Simulation summary

CaIrAl5Ga (space group P4mm); LDA; density of states within about 0.4 eV of the Fermi level: 0.345 states/eV per atom
Co5NiPt2 (space group Amm2); r2SCAN; net magnetic moment: 1.39 μB/atom
PuRu2Si2(100) slab (space group I4/mmm), 8.2 Å film; PBEsol; net magnetic moment: 1.02 μB/atom
Ni8ZnSi2 (space group Immm); rMS-RPBEl; density of states within about 0.4 eV of the Fermi level: 0.801 states/eV per atom
NbRhAu (space group I4mm); r²SCAN+D3(BJ); formation energy: -0.36 eV/atom
Ir8Ni (space group I4/mmm); LDA; volume: 13.5 Å³/atom
Mg3Cd2Zn3Se8 (space group Pm), Zn-site Ga (site 2 of 3), 1 in 6; AM05 (remark: doubtful: the moment doesn't fit the electron count, so bands are partly filled on this k-mesh); calculated widest gap near the Fermi level: 0.894 eV; calculated gap between filled and empty levels: 0.000 eV
Ga3Al3P5As (space group P2), neutral As-on-P antisite (site 3 of 3), 24-atom cell, from the pure elements; r²SCAN+D3(BJ) (remark: doubtful: it includes the strain energy of another functional's geometry); formation energy: 0.22 eV
CsAgSnCl6 (space group P312), neutral vacant Cl site, 27-atom cell, from the pure elements; PBEsol; formation energy: 1.91 eV
Fe4Ni3Pt (space group I4/mmm); RPA@PBEsol (remark: doubtful: it includes the strain energy of another functional's geometry); formation energy: -0.13 eV/atom
ZrNiCuAl (space group P-6m2), (11-20) surface, 8.3 Å film; r2SCAN; work function: 4.28 eV
HfTiMoPd(110) slab (space group P4mm), 4.6 Å film; r²SCAN+rVV10; work function: 4.28 eV